Compound  Space group  Case  Functional  Result
SnAuYS3  Cmcm, no. 63  +1.5% (001) biaxial strain  r2SCAN  lattice parameter along the a axis 4.109 Å; b 14.36 Å; c-axis length 10.15 Å; ρ_calc 5.555 g/cm3; mean NN distance 2.520 Å; shortest Au–X distance (X in the first shell) 2.324 Å
La2NiGaO6  C2/m  spins ferromagnetic  r2SCAN  lattice parameter along the a axis 9.485 Å; b 5.396 Å; c-axis length 5.477 Å; ρ_calc 7.164 g/cm3; mean NN distance 2.006 Å; conventional unit-cell parameter β 123.9 °
C2H6N10S2  P-1, no. 2  -1% (001) biaxial strain  HSE06+D3  lattice parameter along the a axis 5.383 Å; b 5.766 Å; c-axis length 7.161 Å; ρ_calc 1.849 g/cm3; mean NN distance 1.249 Å; shortest C–X distance (X in the first shell) 1.326 Å
Sc5AlTe4  I4/m  at 0.5 GPa  r2SCAN  lattice parameter along the a axis 9.265 Å; c-axis length 5.822 Å; ρ_calc 5.065 g/cm3; mean NN distance 2.826 Å; average distance from the Al site to its 6 nearest neighbors 2.793 Å
Al3NiLuLa2Ge2  Amm2, no. 38  +3% [010] uniaxial strain  r2SCAN  lattice parameter along the a axis 4.137 Å; b 13.32 Å; c-axis length 6.924 Å; ρ_calc 6.419 g/cm3; mean NN distance 2.723 Å; shortest Ni–X distance (X in the first shell) 2.595 Å
ZrAg2MgSe4  I-4, no. 82  +3.6% (001) biaxial strain  HSE06  lattice parameter along the a axis 6.316 Å; c-axis length 11.28 Å; ρ_calc 4.778 g/cm3; mean NN distance 2.594 Å; shortest Zr–X distance (X in the first shell) 2.545 Å; first-shell Zr bond distance (max.) 2.545 Å
In2MgSe2Te2  C2, no. 5  -  HSE06  lattice parameter along the a axis 8.575 Å; b 12.02 Å; c-axis length 6.114 Å; ρ_calc 4.846 g/cm3; mean NN distance 2.661 Å; conventional unit-cell parameter β 133.5 °
Ni2Mg2Si3  C2/m, no. 12  +2% [100] uniaxial strain  r2SCAN  lattice parameter along the a axis 9.365 Å; b 3.763 Å; c-axis length 6.295 Å; ρ_calc 4.222 g/cm3; mean NN distance 2.387 Å; shortest Mg–X distance (X in the first shell) 2.598 Å